Computed values

compound & case & theory & remark & Ta-N distance at the transition state (a bond that the reaction breaks) [Å] & lower bound on the transition state's imaginary frequency [cm-1] \\
\hline
hydroxylated ZrO2(001) of the monoclinic phase, with 7.5 bridging OH groups per nm² & reaction O-Ta(NMe2)4* + H2O → O-Ta(NMe2)3(OH)* + HNMe2 (co-reactant's ligand exchange; following O-H* + Ta(NMe2)5 → O-Ta(NMe2)4* + HNMe2; the grafted Ta is bonded to two O of the surface), cell area 1.07 nm² & r2SCAN+rVV10 & the saddle covers only a later part of the step & 2.67 & 398 \\